Computed values

HSE12 gives Cd3ZnRhSc (R3m) (remark: doubtful: it includes the strain energy of another functional's geometry) an excess enthalpy over a mechanical mixture of F-43m ScRhZn4 and F-43m ScRhCd4 of 27.79 meV atom⁻¹.
PET-OMAD-S (machine-learned potential) gives CdZn3RhSc (R3m) (remark: doubtful: the cell and its end members may not have kept one structure) an excess enthalpy over a mechanical mixture of F-43m ScRhZn4 and F-43m ScRhCd4 of 33.96 meV atom⁻¹.
PET-OMAD-S (machine-learned potential) gives Cd2Zn2RhSc (Imm2) (remark: doubtful: the cell and its end members may not have kept one structure) an excess enthalpy over a mechanical mixture of F-43m ScRhZn4 and F-43m ScRhCd4 of 38.49 meV atom⁻¹.